Simulation summary

## cubic zinc sulphide, v_Zn, M_tot = 0 μ_B at q = 0, M_tot = 1 μ_B at q = -1
r2SCAN results
remark: the spin is unsure; one charge is never the lowest (negative U); less sure for a partly filled level; such values missed their lab check
E_rel (q = -1, from the q = 0 geometry): 2.63 eV

## amorphous In-Ga-O with In:Ga = 3:1, O atom (bonded to 1 In and 2 Ga; to 2 In and 2 Ga without the defect; 3.65 Å from the defect) at an O vacancy holding two H (charge +2; as one H on metal and a hydroxyl; the missing O was bonded to 3 In and 1 Ga; nearest metals Ga at 2.0 Å, In at 2.1 Å, In at 2.2 Å, In at 2.4 Å and In at 3.6 Å)
r2SCAN results
remark: such values missed their lab check; a learned potential made the glass; the sign means little, as η is near 1
oxygen-17 quadrupolar coupling C_Q: 4.33 MHz
EFG asymmetry parameter η: 0.92

## MFM capacitor at V = 0 (film: Pca21 HfO2 (001), both electrodes: TiN (111) with Ti termination), 8 cation planes thick, rock-salt TiN strained to fit the film, abrupt single-domain model, polarization counted from cubic fluorite, with 1 O removed for each outermost cation at its top interface, polarized away from the top interface
r²SCAN+rVV10 results
remark: not checked against measurements
out-of-plane electric field in the film (negative when opposite to the polarization): -0.4 MV/cm

## beta-PbF2 (111), ligand transfer F* + SiCl2(CH3)2 → Cl* + SiFCl(CH3)2, which hands Cl to a top Pb atom (originally bonded to 7 F), surface unit cell of 1.35 nm²
RPBE//r²SCAN+rVV10 results
remark: r2SCAN+rVV10 missed its lab check on barriers; a barrierless path may exist; a lower path may exist
transition-state energy relative to the initial state of the path: 0.52 eV
saddle-point energy relative to the separated reactants: 1.00 eV

## Ti(CH3)Cl3···(CH3)3CNH2 reactant complex on the gas-phase protonolysis pathway to Ti((CH3)3CNH)Cl3 + CH4, singlet spin state
r²SCAN-D4//ωB97X-D3(BJ) results
remark: not checked against measurements
ΔH(298 K) relative to separated reactants: -53.7 kJ mol⁻¹

## wurtzite-structure ZnO containing 8.33 at.% lithium and 8.33 at.% scandium relative to total cations, stress-free, single Zn40Li4Sc4O48 special quasirandom structure, collective polarization reversal through the hexagonal-BN-like intermediate
r2SCAN results
remark: not checked against measurements
energy barrier for polarization reversal: 58.6 meV per formula unit
relative energy of the reversed state (initial state = 0, dopants not redistributed): -0.8 meV per formula unit
half the switched polarization along c: 76.8 μC/cm²

## HfO2 [Pca21], Ti on Hf's site, charge +2, spin 1, about C1 symmetry, nucleus: Hf with 7 O at 2.02 to 2.28 Å, 2.28 Å from the atom with the most spin
r²SCAN on HSE06 geometries results
remark: hardly checked against measurements for such a metal; a lower, rearranged state exists; the electron may be partly the host's own; the isotropic part lacks core polarization
A_iso(¹⁷⁷Hf): -6.99 MHz
dipolar ¹⁷⁷Hf hyperfine coupling constant T (A∥ = a_iso + 2T): -0.29 MHz

## wet-chemical oxidation of the Ge-H bond in a GeH(SiH3)2-H cluster representing SiGe by aqueous ClO⁻, 3 additional explicit water molecules, 1 M etchant, single-step oxidation
ωB97M-V/C-PCM//B3LYP-D4 results
remark: this method missed its lab check; B3LYP-D4 and ωB97M-V disagree, so the saddle may be misplaced; only the oxidant's O transfer was searched, and its Cl transfer may be much faster; ωB97M-V's barriers for Ge and SiGe are far above those from measured etch rates
free energy of activation ΔG_act (25 °C, max. rise from reactants or any prior minimum): 131.7 kJ mol⁻¹
log10 of the Eyring rate constant per bond (s⁻¹) at 25 °C and 1 M etchant: -10.3

## wurtzite-phase Zn0.67Mg0.33O (0001) layer between two grounded N-terminated HfN (111) contacts, tFE = 8 cation layers, ordered alloy (minority-cation zigzag chains), B1-HfN strained to match the FE, single domain, abrupt electrode/FE interfaces
PBEsol with a finer k-mesh on r²SCAN+rVV10 geometries results
remark: the same calculation in r2SCAN+rVV10 missed its lab check; an electrode reconstructed; a band edge is near the Fermi level in r2SCAN+rVV10, so carriers may spill into the film; includes any change in the interface's bonding
change in electron Schottky barrier height on polarization reversal (P away from minus toward the electrode): 0.59 eV

## amorphous In-Ga-Zn-O (In:Ga:Zn = 1:4:1), O atom (bonded to 3 Ga; 2.74 Å from the defect) at an O vacancy (charge 0; the missing O was bonded to 2 Ga and 1 Zn; nearest metals Zn at 1.3 Å, Ga at 1.5 Å, Ga at 2.9 Å, Ga at 3.2 Å and Ga at 3.3 Å)
LAK on r²SCAN geometries results
remark: such values missed their lab check; a learned potential made the glass
oxygen-17 quadrupolar coupling C_Q: 4.69 MHz

## amorphous In-Ga-Zn-O (In:Ga:Zn = 1:1:4), hydroxyl's O at interstitial H (charge +1)
r²SCAN with a full core hole results
remark: such values missed their lab check; a learned potential made the glass; most sites include a lasting rearrangement of the glass
1σ scatter of the O K-edge XAS center-of-gravity shift over 23 sites: 0.23 eV
site-averaged oxygen K-edge X-ray absorption centroid shift (4 sites bonded to 1 gallium and 2 zinc atoms, each referenced to the same atom without the defect): 0.92 eV
site-averaged oxygen K-edge X-ray absorption centroid shift (6 sites bonded to 1 indium and 2 zinc atoms, each referenced to the same atom without the defect): 1.04 eV
mean O K-edge center-of-mass shift with respect to the defect-free structure at the same site, 5 sites bonded to 3 Zn: 0.74 eV

## an extra Ru atom in amorphous La2O3, charge +2, mean over cells
DD-PBE0 on r²SCAN geometries results
remark: not checked against measurements; a learned potential made the glass; a lower path may be missing; may be too low, as a lower state was found; a saddle is unconfirmed; the glass settles at the lowest site, which raises the barrier
barrier for 10 Å migration out of its deepest site: 4.32 eV